First-principles data

Calculations on Al5Ir6Sc (Immm) with r²SCAN yield a R(450 nm) of 42 %, a R(550 nm) of 44 %, a R(633 nm) of 46 % and a R(650 nm) of 46 %.